Simulation summary

Q: What does r²SCAN give for the (11-20) face of ilmenite-type ZnGeO3 (5.0 Å film)?
A: The ionization potential is 7.32 eV.

Q: What does HSE give for the (010) face of orthorhombic Al2CO (Ima2) (7.8 Å film)?
A: The ionization potential is 4.80 eV.

Task: estimate the revPBE+D3(BJ) result for the (111) surface of fluorite CdF2 (Fm-3m) (19.0 Å film).
Answer: ionization potential 8.13 eV
When CdF2 (Fm-3m) is measured, the ionisation energy is 11.7 eV (photoemission threshold, UPS).

Q: What does GGA-PBEsol give for a two-dimensional structure of trigonal PtSSe (P3m1) (2 layers) (remark: doubtful)?
A: The ionization potential is 4.73 eV.